Computed values

Within PBEsol at r2SCAN's lattice, an oxygen substitutional on carbon paired with an interstitial oxygen atom in 4H-SiC (polytype: 4H, charge: 0, symmetry: C1 (almost Cs)) is found to have a ⟨d(O–Si)⟩ over 2 neighbours of the defect's second O atom of 1.626 Å and a mean separation of one of the defect's two oxygen atoms from 2 neighbouring silicon atoms of 1.627 Å. Within RPBE at r2SCAN's lattice, an oxygen substitutional in Si-I (defect charge 0, point group C2v) is found to have an average O–Si bond length (2 bonds of the defect O, 64-site supercell, single k-point) of 1.719 Å.